* O2 on O-precovered 1 ML Re/W(110) (3/4 ML O, -4.8% strain): BEEF-vdW (Quantum ESPRESSO) O2 dissociation barrier 0.14 eV, O2 dissociative adsorption energy E_ads -3.81 eV
* Σ5(310) W GB with B_i at site 1: LDA (CP2K, unrelaxed, minimal basis) RA 0.7068 fΩ m²
* Σ13(510) Cu grain boundary with C at interstitial site 2: LDA (CP2K, on a learned potential's structure, transmission mesh ang: 180) RA 0.4002 fΩ m²
* O* on Ir_ML/Re/Ir(111): PET-MAD (a learned potential) adsorption energy ΔE_O at θ = 1/4 ML -2.49 eV, differential O chemisorption energy (1/4 → 1/2 ML) -2.02 eV, differential O adsorption energy from 1/2 to 1 ML -0.563 eV, out-of-plane O vibration frequency at 1/4 monolayer 458 cm⁻¹
* oxygen adlayer formed by exposing Ru(0001) to 30 langmuirs of O2 at 400 K: kinetic Monte Carlo on r2SCAN (VASP) θO 0.46 ML
* a Σ7 twist (111) grain boundary in Ir with O in hole 1: PET-MAD (a learned potential) per-defect segregation energy -0.0861 eV, grain boundary formation energy 0.801 J/m², GB expansion eGB 0.235 Å
* O hopping along Si³⁺-Si³⁺-O at a Si(001)/SiO2 interface, model B (entry 1: Si-Si 2.26 Å, Si-O-Si 123°) at -5.0% strain: DFT-HSE06 total-energy change for the migration step 6.35 eV, activation barrier Ea for the diffusion jump 6.91 eV
* insertion of CHF into the H3Si–NH2 bond: OrbMol (a learned potential, on PBE0 structures) binding energy of the pre-reaction complex 45.61 kJ/mol, ΔrE -279.06 kJ/mol
* Si migration along O-Si⁴⁺-O at the Si(001)/SiO2 interface (model A, around site 1, Si-O-Si angles 118° and 132°): PET-MAD (a learned potential) ΔEf referenced to the same atom in the Si crystal 4.96 eV, total-energy change for the migration step -0.995 eV
* oxygen chemisorbed on a one-atom-thick platinum overlayer on the (111) face of gold: BEEF-vdW (Quantum ESPRESSO) adsorption energy ΔE_O at θ = 1/4 ML -1.52 eV, differential O chemisorption energy (1/4 → 1/2 ML) -0.871 eV, differential O adsorption energy from 1/2 to 1 ML 0.417 eV, ΔWF at 1/4 ML coverage -0.01 eV, out-of-plane O vibration frequency at 1/4 monolayer 384 cm⁻¹
* a Σ17(334) grain boundary in Mo: LDA (VASP, on a learned potential's structure) grain boundary formation energy 2.02 J/m²
* Cu Σ17(530) GB with interstitial S at site 1: PET-MAD (a learned potential) per-defect segregation energy -0.739 eV, GB expansion eGB 0.627 Å